Calculations on tetragonal Sn(110) on a tetragonal Mo₂B(211) substrate with r2SCAN+rVV10 yield an interface separation energy of 2.76 J/m², a minimum atom–atom distance between film and substrate of 2.32 angstrom and an interfacial contact potential of -0.203 eV.
Calculations on hexagonal TlInS₂(0001) on a hexagonal WSe₂(0001) substrate with r2SCAN+rVV10 yield an interface separation energy of 0.207 J/m², a minimum atom–atom distance between film and substrate of 3.55 angstrom and a dipole potential step across the interface of 0.0138 eV.
Calculations on cubic Al(100) on an orthorhombic RuAs₂(101) substrate with r2SCAN+rVV10 (remark: this method failed a lab check: work of separation) yield an interface separation energy of 2.38 J/m².
Calculations on hexagonal Zr₅Si₃(0001) on a hexagonal YSi₂(112̄0) substrate with r2SCAN+rVV10 yield an interface separation energy of 2.88 J/m², a minimum atom–atom distance between film and substrate of 2.44 angstrom and an interfacial contact potential of -0.885 eV.
Calculations on cubic HoAs(100) on an orthorhombic BaTiO₃(100) substrate with r2SCAN+rVV10 (remark: this method failed a lab check: work of separation) yield an interface separation energy of 1.88 J/m².
Calculations on trigonal SrSb₂O₆(101̄2) on a cubic SrTiO₃(100) substrate with r2SCAN+rVV10 yield an interface separation energy of 1.54 J/m², a minimum atom–atom distance between film and substrate of 1.93 angstrom and a dipole potential step across the interface of 0.363 eV.
Calculations on cubic Pt(110) on a cubic LaZn(110) substrate, coincidence cell 3 with r2SCAN+rVV10 yield an interface separation energy of 4.76 J/m², a minimum atom–atom distance between film and substrate of 2.47 angstrom and an interfacial contact potential of 2.37 eV.
With r2SCAN+rVV10, we obtain for rhombohedral Ni₃Se₂(101̄1) on a cubic BaS(100) substrate (remark: this method failed a lab check: work of separation) an interface separation energy of 0.629 J/m².
Calculations on rhombohedral Bi₂Te₃(0001) on a hexagonal BN(0001) substrate with r2SCAN+rVV10 yield an interface separation energy of 0.279 J/m², a minimum atom–atom distance between film and substrate of 3.72 angstrom and a dipole potential step across the interface of 0.263 eV.
Calculations on orthorhombic RbO(001) on a cubic BaSnO₃(110) substrate with r2SCAN+rVV10 yield an interface separation energy of 0.671 J/m², a minimum atom–atom distance between film and substrate of 3.03 angstrom and a dipole potential step across the interface of -3.05 eV.
Calculations on orthorhombic YBO₃(100) on a tetragonal CuGaSe₂(103) substrate with r2SCAN+rVV10 yield an interface separation energy of 0.945 J/m², a minimum atom–atom distance between film and substrate of 1.87 angstrom and a dipole potential step across the interface of -1.60 eV.
With r2SCAN+rVV10, we obtain for tetragonal AgAlSe₂(101) on a cubic GaSb(100) substrate, coincidence cell 2 an interface separation energy of 0.690 J/m², a minimum atom–atom distance between film and substrate of 2.37 angstrom and a dipole potential step across the interface of 0.527 eV.